Calculated properties

amorphous InGaZnO4 of low density (5.24 g/cm³), In atom (with a share of the trapped electrons; neighbours O at 2.06, 2.14 and 2.17 Å; nearest metal In at 2.84 Å; 1.57 Å from the defect) at an O vacancy holding one H (charge -1; as H on metal; the missing O was bonded to 2 In and 1 Zn; nearest metals In at 1.6 Å, In at 1.8 Å, Zn at 2.2 Å, Zn at 2.6 Å and In at 3.4 Å)
functional: HSE06 ΔSCF on r2SCAN geometries
remark: not checked against measurements; a learned potential made the glass; metals trap two of the electrons, and in HSE06 such forms are almost never as stable as charge +1; without the cell's charged background, about 0.2 eV higher per unit of positive charge
In 3d XPS binding energy shift vs. the mean over In atoms in the defect-free film: -0.50 eV